Calculated properties

Q: What does r²SCAN+D3(BJ) give for a two-dimensional (2D) nanosheet of monoclinic HfZrS3Te (Cm, no. 8) (number of layers: 3)?
A: The mean distance to the nearest neighbour is 2.599 Å, the height between the outermost atoms is 15.91 Å and the mean spacing of the layers is 6.297 Å.

Q: What does PBE give for the (100) surface plane of orthorhombic PdSeS (Pca21, no. 29) (11.7 Å thick film)?
A: The mean distance to the nearest neighbour is 2.291 Å, the distance between the film's outermost nuclei is 10.44 Å and the shortest distance between two atoms is 2.247 Å.

Q: What does PBEsol give for the (010) surface plane of orthorhombic IrCu2Al3 (Cmmm, no. 65) (12.5 Å thick film)?
A: The mean distance to the nearest neighbour is 2.563 Å, the distance between the film's outermost nuclei is 10.72 Å and the shortest distance between two atoms is 2.551 Å.

Q: What does LDA give for the (010) surface plane of orthorhombic caesium lead bromide (CsPbBr3) (Pnma, no. 62) (9.0 Å thick film)?
A: The mean distance to the nearest neighbour is 2.932 Å, the distance between the film's outermost nuclei is 6.875 Å and the shortest distance between two atoms is 2.744 Å.

Q: What does PBEsol give for a slab cut parallel to the (010) plane of TiVS2 (roughly 12 angstroms thick, using the ordered phase's crystallographic axes, outermost titanium atoms replaced by hafnium)?
A: The mean distance to the nearest neighbour is 2.355 Å, the height between the outermost atoms is 10.92 Å and the distance from a replaced site to the nearest atom of the rest of the film is 2.372 Å.

Q: What does PBE give for the (11-20) surface plane of rhombohedral Sn2SbCl (R-3m, no. 166) (4.5 Å thick film)?
A: The mean distance to the nearest neighbour is 2.828 Å, the distance between the film's outermost nuclei is 2.579 Å and the shortest distance between two atoms is 2.775 Å.

Task: estimate the PBE result for the (010) surface of HfTiSi4 (Amm2) (3.6 Å film).
Answer: mean distance to the nearest neighbour 2.435 Å, distance between the film's outermost nuclei 4.654 Å and shortest distance between two atoms 2.345 Å

Q: What does PBE give for the (001) surface plane of rock salt columbium carbide (17.9 Å thick film)?
A: The mean distance to the nearest neighbour is 2.202 Å, the distance between the film's outermost nuclei is 15.81 Å and the shortest distance between two atoms is 2.094 Å.

Q: What does PBE give for the (100) surface plane of orthorhombic CoNi2Si6 (Immm, no. 71) (7.6 Å thick film)?
A: The mean distance to the nearest neighbour is 2.328 Å, the distance between the film's outermost nuclei is 5.848 Å and the shortest distance between two atoms is 2.278 Å.

Task: estimate the PBE+D3(BJ) result for a two-dimensional (2D) nanosheet of monoclinic Hf3ZrS8 (C2/m, no. 12) (thickness 1 layer).
Answer: mean distance to the nearest neighbour 2.547 Å, height between the outermost atoms 2.923 Å, lattice constant a 3.628 Å and lattice constant b 12.55 Å

Q: What does PBE give for the (001) surface of In2MoO6 (P42/mnm) (19.3 Å film)?
A: The mean distance to the nearest neighbour is 1.978 Å, the distance between the film's outermost nuclei is 17.32 Å and the shortest distance between two atoms is 1.889 Å.

Q: What does PBE give for the (010) surface plane of orthorhombic NbMn (Cmmm, no. 65) (6.8 Å thick film)?
A: The mean distance to the nearest neighbour is 2.585 Å, the distance between the film's outermost nuclei is 4.771 Å and the shortest distance between two atoms is 2.564 Å.

Q: What does PBE give for the (10-10) surface of In3AlGa2N6 (P31m) (15.2 Å film)?
A: The mean distance to the nearest neighbour is 1.975 Å, the distance between the film's outermost nuclei is 13.95 Å and the shortest distance between two atoms is 1.873 Å.

Task: estimate the PBE result for the (110) surface of fluorite-type CoSi2 (Fm-3m) (7.6 Å film).
Answer: mean distance to the nearest neighbour 2.309 Å, distance between the film's outermost nuclei 5.764 Å and shortest distance between two atoms 2.308 Å

Task: estimate the PBE result for a two-dimensional (2D) nanosheet of Sn3H (Cl substitution at the outermost H sites).
Answer: mean distance to the nearest neighbour 2.612 Å, height between the outermost atoms 13.26 Å and distance from a replaced site to the nearest atom of the rest of the film 2.360 Å

Task: estimate the PBE result for the (100) surface of ScCu3 (I4/mmm) (7.9 Å film).
Answer: mean distance to the nearest neighbour 2.627 Å, distance between the film's outermost nuclei 6.181 Å and shortest distance between two atoms 2.598 Å

Q: What does PBE give for the (010) surface of Zr3TiN2 (Amm2) (11.5 Å film)?
A: The mean distance to the nearest neighbour is 2.177 Å, the distance between the film's outermost nuclei is 10.50 Å and the shortest distance between two atoms is 2.096 Å.

Q: What does PBE give for the (11-20) surface plane of rhombohedral NiFe (R-3m, no. 166) (7.6 Å thick film)?
A: The mean distance to the nearest neighbour is 2.425 Å, the distance between the film's outermost nuclei is 6.208 Å and the shortest distance between two atoms is 2.407 Å.

Q: What does PBEsol give for a slab cut parallel to the (100) plane of CaPd2As2 (roughly 9 angstroms thick, using the ordered phase's crystallographic axes, outermost arsenic atoms replaced by phosphorus)?
A: The mean distance to the nearest neighbour is 2.484 Å, the height between the outermost atoms is 6.382 Å and the distance from a replaced site to the nearest atom of the rest of the film is 2.366 Å.

Task: estimate the r2SCAN result for the (100) surface plane of monoclinic Ti3MoSi2C6 (C2, no. 5) (4.8 Å thick film).
Answer: mean distance to the nearest neighbour 1.864 Å, distance between the film's outermost nuclei 3.314 Å and shortest distance between two atoms 1.795 Å

Task: estimate the PBEsol result for the (0001) surface plane of trigonal TaGeSi (P3212, no. 153) (8.9 Å thick film).
Answer: mean distance to the nearest neighbour 2.591 Å, distance between the film's outermost nuclei 7.042 Å and shortest distance between two atoms 2.521 Å

Task: estimate the PBEsol result for the (11-20) surface of Mn2SeTe (R3m) (8.5 Å film) (remark: not the ground state).
Answer: mean distance to the nearest neighbour 2.520 Å, distance between the film's outermost nuclei 7.162 Å and shortest distance between two atoms 2.448 Å

Q: What does PBEsol give for the (100) surface plane of orthorhombic GeSc2Se2Te2 (Imm2, no. 44) (5.6 Å thick film)?
A: The mean distance to the nearest neighbour is 2.607 Å, the distance between the film's outermost nuclei is 3.982 Å and the shortest distance between two atoms is 2.506 Å.

Q: What does LDA give for the (110) surface of IrInBi (F-43m) (6.8 Å film)?
A: The mean distance to the nearest neighbour is 2.719 Å, the distance between the film's outermost nuclei is 4.758 Å and the shortest distance between two atoms is 2.646 Å.